underdense amorphous InGaZnO4 of density 5.24 g/cm³, Ga atom (bonded to 4 O at 1.82 to 1.86 Å), defect-free, melt-quenched sample 6 by r2SCAN with semicore states (remark: such values missed their lab check; a learned potential made the glass) => ⁷¹Ga quadrupolar coupling constant C_Q 12.9 MHz
amorphous Ga2O3, Ga atom (bonded to 4 O; to 5 O without the defect; 2.35 Å from the defect) at an O vacancy holding two H (charge +2; as one H on metal and a hydroxyl; the missing O was bonded to 4 Ga; nearest metals Ga at 1.8 Å, Ga at 2.1 Å, Ga at 2.2 Å, Ga at 2.4 Å and Ga at 3.3 Å) by HSE06 on r2SCAN geometries (remark: such values missed their lab check; a learned potential made the glass) => ⁷¹Ga quadrupolar coupling constant C_Q -24.1 MHz
In-Ga-Zn oxide (amorphous, 2:2:1 metal atomic ratio), Ga atom (bonded to 4 O; 3.17 Å from the defect) at interstitial H (charge -1; as H on metal; nearest metals In at 1.8 Å, In at 1.9 Å, Ga at 2.7 Å, Ga at 3.2 Å and In at 3.4 Å) by LAK on r2SCAN geometries (remark: such values missed their lab check; a learned potential made the glass; usually not the lowest form at this charge) => ⁷¹Ga quadrupolar coupling constant C_Q 15.0 MHz
In-Ga-Zn oxide (amorphous, 1:3:2 metal atomic ratio), Ga atom (bonded to 4 O; 3.64 Å from the defect) at interstitial H (charge +1; as a hydroxyl; nearest metals Ga at 2.3 Å, Zn at 2.7 Å, In at 2.7 Å, Ga at 2.9 Å and In at 2.9 Å) by r2SCAN (remark: such values missed their lab check; a learned potential made the glass) => ⁷¹Ga quadrupolar coupling constant C_Q -13.5 MHz, asymmetry η_Q of the quadrupole coupling tensor 0.29